Calculations on CaAg2Sn (space group Fm-3m) with HSE06 hybrid DFT yield a lowest zone-center optical phonon frequency (negative if imaginary) of 76.84 cm⁻¹.
Calculations on KRbAuBr3Cl (space group Pm, monoclinic) with GGA-PBEsol yield a lowest zone-center optical phonon frequency (negative if imaginary) of 50.65 cm⁻¹.
Calculations on PdNO2Cl6 (space group Cmmm, orthorhombic) (at 1.5 gigapascals) with HSE06+D3(BJ) yield a lowest zone-center optical phonon frequency (negative if imaginary) of -140.2 cm⁻¹.
With GGA-PBEsol, we obtain for Pt2P3N (space group P21, monoclinic) a lowest zone-center optical phonon frequency (negative if imaginary) of 114.7 cm⁻¹.
Calculations on Ba2SbZnN (space group P4/mmm, tetragonal) with HISS+SOC yield a lowest zone-center optical phonon frequency (negative if imaginary) of -175.2 cm⁻¹.
Calculations on InGa3AlP5 (space group Imm2, orthorhombic) with GGA-PBEsol yield a lowest zone-center optical phonon frequency (negative if imaginary) of 62.37 cm⁻¹.
Calculations on YScIn2N4 (space group P4mm, tetragonal) (-1% isotropic strain within the (001) plane) with HISS yield a lowest zone-center optical phonon frequency (negative if imaginary) of 116.1 cm⁻¹.
Calculations on CuSiO3 (copper metasilicate) (space group Pmma, orthorhombic) (-3% uniaxial deformation along [010]) with HSE06+D3(BJ) (remark: not the ground state) yield a lowest zone-center optical phonon frequency (negative if imaginary) of 51.40 cm⁻¹.
Calculations on Ti3Si (space group Pm-3n, cubic) with GGA-PBEsol yield a lowest zone-center optical phonon frequency (negative if imaginary) of 170.4 cm⁻¹.
With PET-MAD-S 1.6 (machine-learned potential), we obtain for AgSbF6 (silver hexafluoroantimonate(V)) (space group R-3, rhombohedral) (at 12 gigapascals) a lowest zone-center optical phonon frequency (negative if imaginary) of 58.32 cm⁻¹.
Calculations on In2NP (space group P3m1, trigonal) (at 1 gigapascals) with GGA-PBEsol yield a lowest zone-center optical phonon frequency (negative if imaginary) of 29.59 cm⁻¹.
Calculations on BaAuGa2Al (space group I-4m2) with r2SCAN meta-GGA yield a lowest zone-center optical phonon frequency (negative if imaginary) of 36.73 cm⁻¹.
With HSE06 hybrid DFT, we obtain for YV2Sn2 (space group I4/mmm, tetragonal) (cell parameters taken from YV2Ge2) a lowest zone-center optical phonon frequency (negative if imaginary) of 81.69 cm⁻¹.
With GGA-PBEsol, we obtain for Mg3ZnO4 (space group Pm-3m, cubic) a lowest zone-center optical phonon frequency (negative if imaginary) of 182.2 cm⁻¹, an average lattice thermal conductivity at 300 K of 22.54 W m⁻¹ K⁻¹ and a Tr(κL)/3 at 300 K with zero isotopic mass variance of 23.46 W m⁻¹ K⁻¹.
Calculations on Pb4SSe2Te (space group R3m, rhombohedral) (at 6 gigapascals) with r2SCAN meta-GGA yield a lowest zone-center optical phonon frequency (negative if imaginary) of 44.83 cm⁻¹.
With PET-MAD-S 1.6 (machine-learned potential), we obtain for In2Ga4AlP7 (space group Imm2, orthorhombic) a lowest zone-center optical phonon frequency (negative if imaginary) of 51.89 cm⁻¹.
With r2SCAN meta-GGA, we obtain for VPbO2 (space group R-3m, rhombohedral) (-1% uniaxial deformation along [11-20]) (remark: doubtful: the cells may be in different spin or electronic states, so their differences needn't come from the stated change) a lowest zone-center optical phonon frequency (negative if imaginary) of 32.76 cm⁻¹.
Calculations on V4PdZn (space group P4/mmm, tetragonal) with HSE06 hybrid DFT yield a lowest zone-center optical phonon frequency (negative if imaginary) of 59.73 cm⁻¹.
With CHGNet 0.3.0 (machine-learned potential), we obtain for rock-salt zirconium monocarbide (space group Fm-3m, cubic) (+1% uniaxial deformation along [111]) a lowest zone-center optical phonon frequency (negative if imaginary) of 248.3 cm⁻¹.
Calculations on BeZn3Te4 (space group P-43m, cubic) (+0.75% isotropic strain within the (111) plane) with r2SCAN meta-GGA yield a lowest zone-center optical phonon frequency (negative if imaginary) of 60.33 cm⁻¹, a one-third of the trace of the high-frequency dielectric tensor of 7.592, a long-wavelength index of refraction (isotropic average) of 2.755 and a ne − no of -0.015.
With r2SCAN meta-GGA, we obtain for Ba2CdO3 (space group C2/c, monoclinic) (cell parameters taken from Ba2ZnO3) a lowest zone-center optical phonon frequency (negative if imaginary) of 41.77 cm⁻¹, a one-third of the trace of the high-frequency dielectric tensor of 4.281 and a long-wavelength index of refraction (isotropic average) of 2.069.
With r2SCAN meta-GGA, we obtain for Cs2KInBr4 (space group P2/m, monoclinic) (at 6 gigapascals) a lowest zone-center optical phonon frequency (negative if imaginary) of -37.90 cm⁻¹, a one-third of the trace of the high-frequency dielectric tensor of 3.607 and a long-wavelength index of refraction (isotropic average) of 1.899.
Calculations on PdPbBr6 (space group R-3m, rhombohedral) with r2SCAN meta-GGA yield a lowest zone-center optical phonon frequency (negative if imaginary) of -36.12 cm⁻¹.
With MACE-MPA-0+D3(BJ) (machine-learned potential), we obtain for AgNCO (space group Cmcm, orthorhombic) (-2% isotropic strain within the (100) plane) a lowest zone-center optical phonon frequency (negative if imaginary) of -25.65 cm⁻¹.